First-principles data

According to r2SCAN+rVV10, a surface Al atom (bonded to 6 Ru and 2 Al, and to Ta of the adsorbate; 0.3 Å below the adsorbate-free surface's top heavy atom) beside intact adsorbed TaCl5 on bare (110) face of RuAl (coverage = 1.00/nm2) (remark: at best metastable, as a reacted form is lower) has a smallest bonded Al–Ru distance of 2.40 Å, a maximum Al–Ru bond length of 2.57 Å, an internuclear distance of the aluminum-aluminum bond of 2.74 Å and a d(Al–Ta_ads) of 2.62 Å.